| Crystal | System | Functional | Remark | Result |
|---|---|---|---|---|
| a free-standing (001) film of 7 cation layers cut from rutile (P42/mnm) GeO2 | bare | r2SCAN+rVV10 | not checked against measurements | average nearest-neighbour bond length in cation plane 1 counted inwards from the surface (mean of upper and lower faces) 1.793 Å; average nearest-neighbour bond length in cation plane 2 counted inwards from the surface (mean of upper and lower faces) 1.933 Å; average nearest-neighbour bond length in cation plane 3 counted inwards from the surface (mean of upper and lower faces) 1.885 Å; average nearest-neighbour bond length in cation plane 4 counted inwards from the surface (mean of upper and lower faces) 1.900 Å |
| freestanding (1̄11)-oriented monoclinic HfO₂ (P21/c) thin film with a thickness of 6 cation layers | 2×1 surface cell, no adsorbates | r2SCAN+rVV10 | not checked against measurements | average nearest-neighbour bond length in cation plane 1 counted inwards from the surface (mean of upper and lower faces) 2.106 Å; average nearest-neighbour bond length in cation plane 2 counted inwards from the surface (mean of upper and lower faces) 2.125 Å; average nearest-neighbour bond length in cation plane 3 counted inwards from the surface (mean of upper and lower faces) 2.124 Å |
| substrate-free alpha-Al₂O₃ film (R3̄c corundum) with (011̄2) orientation and 10 layers of cations | pristine surface, indexed using lattice parameters 4.8, 4.8 and 13.0 Å | r2SCAN+rVV10 | not checked against measurements | average nearest-neighbour bond length in cation plane 1 counted inwards from the surface (mean of upper and lower faces) 1.852 Å; average nearest-neighbour bond length in cation plane 2 counted inwards from the surface (mean of upper and lower faces) 1.910 Å; average nearest-neighbour bond length in cation plane 3 counted inwards from the surface (mean of upper and lower faces) 1.891 Å; average nearest-neighbour bond length in cation plane 4 counted inwards from the surface (mean of upper and lower faces) 1.898 Å; average nearest-neighbour bond length in cation plane 5 counted inwards from the surface (mean of upper and lower faces) 1.899 Å |
| t-ZrO₂ (101) slab in vacuum (P42/nmc, 2 cation layers) | Miller indices refer to a 3.6 × 3.6 × 5.2 Å cell, 4 O per 45 Å² cell on each surface replaced by 2 F each | r2SCAN+rVV10 | not checked against measurements; the film left that phase as it relaxed, and what it became depends on the search; the phase may yet survive in DFT | average nearest-neighbour bond length in cation plane 1 counted inwards from the surface (mean of upper and lower faces) 2.094 Å |
| vacuum-separated Hf₀.₅Zr₀.₅O₂ (101) slab containing 8 cation planes and constructed from the non-centrosymmetric orthorhombic structure (space group Pca2_1) | c as the polar axis, Hf layers alternating with Zr layers, each surface carrying 5 adsorbed H₂O per 37 Å² | r2SCAN+rVV10 | not checked against measurements | average bond length d_avg in cation layer 1 counted from the face on the positive side of the polarization 2.123 Å; average bond length d_avg in cation layer 2 counted from the face on the positive side of the polarization 2.124 Å; average bond length d_avg in cation layer 3 counted from the face on the positive side of the polarization 2.132 Å; average bond length d_avg in cation layer 4 counted from the face on the positive side of the polarization 2.124 Å; average bond length d_avg in cation layer 5 counted from the face on the positive side of the polarization 2.129 Å; average bond length d_avg in cation layer 6 counted from the face on the positive side of the polarization 2.127 Å |
| wurtzite AlN (112̄0) slab model (space group P63mc, 10 cation layers, no substrate) | 1 HF(ads) per side per cell, cell area 27 Å² | r2SCAN+rVV10 | not checked against measurements | average nearest-neighbour bond length in cation plane 1 counted inwards from the surface (mean of upper and lower faces) 1.806 Å; average nearest-neighbour bond length in cation plane 2 counted inwards from the surface (mean of upper and lower faces) 1.880 Å; average nearest-neighbour bond length in cation plane 3 counted inwards from the surface (mean of upper and lower faces) 1.891 Å; average nearest-neighbour bond length in cation plane 4 counted inwards from the surface (mean of upper and lower faces) 1.887 Å; average nearest-neighbour bond length in cation plane 5 counted inwards from the surface (mean of upper and lower faces) 1.888 Å |
| self-standing TiO₂(001) film of 6 cationic layers derived from the bulk brookite structure | planes indexed using lattice constants 9.2, 5.4, 5.1 Å, surface oxygen replaced by NH, 2 on each face of the 50 Å² cell | r2SCAN+rVV10 | not checked against measurements | average nearest-neighbour bond length in cation plane 1 counted inwards from the surface (mean of upper and lower faces) 1.914 Å; average nearest-neighbour bond length in cation plane 2 counted inwards from the surface (mean of upper and lower faces) 1.936 Å; average nearest-neighbour bond length in cation plane 3 counted inwards from the surface (mean of upper and lower faces) 1.940 Å |
| a free-standing (0001) film of 6 cation layers cut from layered hexagonal (P63/mmc) GaN | indexed on a 3.3 × 3.3 × 4.7 Å cell, bare | r2SCAN+rVV10 | not checked against measurements | average nearest-neighbour bond length in cation plane 1 counted inwards from the surface (mean of upper and lower faces) 1.933 Å; average nearest-neighbour bond length in cation plane 2 counted inwards from the surface (mean of upper and lower faces) 1.943 Å; average nearest-neighbour bond length in cation plane 3 counted inwards from the surface (mean of upper and lower faces) 1.941 Å |